Calculated properties

r²SCAN gives the (001) surface of ReAl12 (Im-3) (7.5 Å film) (remark: doubtful) a density of states within about 0.2 eV of the Fermi level of 0.284 states/eV per atom.
r²SCAN predicts that Cs2LiMnH6 (P-3) has a lattice constant a of 6.211 Å and a lattice constant c of 4.894 Å.
PBEsol gives a (101)-oriented AgCu5Zn4 surface (No. 123) (8.6 Å film) a work function of 4.32 eV.
r2SCAN+D3(BJ) gives ZrSn2S4Se2 (No. 12) a formation energy of -0.93 eV per atom.